Computed values

MgScIr4Ga2 [P4/mmm], neutral Ir-on-Ga antisite (site 1 of 2), 32-atom cell
functional: DFT (r2SCAN)
near-Fermi-level density of states (DOS, window half-width ≈ 0.4 eV): 0.345 states/eV per atom

rhombohedral PtNi3GeSi3 [R3, #146], Co replacing Pt, 1 in every 4 substituted
functional: r²SCAN+rVV10
near-Fermi-level density of states (DOS, window half-width ≈ 0.4 eV): 0.352 states/eV per atom

trigonal K3HfTa2O9 [P-3m1, #164]
functional: r²SCAN+SOC
near-Fermi-level density of states (DOS, window half-width ≈ 0.4 eV): 0.402 states/eV per atom

SrPdRhGe2 [I-4m2], neutral Ge-on-Pd antisite, 25-atom cell
functional: OFR2
near-Fermi-level density of states (DOS, window half-width ≈ 0.4 eV): 0.533 states/eV per atom

V2AlC MAX phase [P63/mmc]
functional: rMS-RPBEl
near-Fermi-level density of states (DOS, window half-width ≈ 0.4 eV): 0.543 states/eV per atom

hexagonal CaC6 [P63/mmc, #194], B replacing C, B doping level: 2.08%
functional: r²SCAN+D4
near-Fermi-level density of states (DOS, window half-width ≈ 0.4 eV): 0.185 states/eV per atom

IrRhIn2 [P4/mmm]
functional: DFT (r2SCAN)
near-Fermi-level density of states (DOS, window half-width ≈ 0.4 eV): 0.410 states/eV per atom

delta-Sb2Te, Co replacing Sb (site 3 of 3), 1 in every 24 substituted
functional: hybrid DFT (HSE06)
near-Fermi-level density of states (DOS, window half-width ≈ 0.4 eV): 0.225 states/eV per atom

monoclinic In3NAsSb [Cm, #8], neutral N vacancy, 36-site supercell
functional: HSE03
near-Fermi-level density of states (DOS, window half-width ≈ 0.4 eV): 0.148 states/eV per atom

tetragonal TaAu2Cu [P4/mmm, #123], neutral Au antisite on the Ta site, 32-site supercell
functional: DFT (LDA)
near-Fermi-level density of states (DOS, window half-width ≈ 0.4 eV): 0.545 states/eV per atom

tetragonal Y2RhAl8 [P4/mmm, #123], neutral He in an interstitial position, 33-site supercell
functional: hybrid DFT (HSE06)
near-Fermi-level density of states (DOS, window half-width ≈ 0.4 eV): 0.238 states/eV per atom

hexagonal Co2Al5 [P63/mmc, #194], Au replacing Al (next to 6 Al and 6 Co), 1 in every 20 substituted
functional: BEEF-vdW
remark: doubtful: the average over energy may be far from the value at the Fermi level itself, and can even change the other way
near-Fermi-level density of states (DOS, window half-width ≈ 0.4 eV): 0.391 states/eV per atom